## orthorhombic CoZn2O4 (#74)
DFT (PBE) results
shear modulus: 62 GPa
Young's modulus: 165 GPa

## orthorhombic PbCa2SrO (#51)
DFT (r2SCAN) results
shear modulus: 45 GPa
Young's modulus: 105 GPa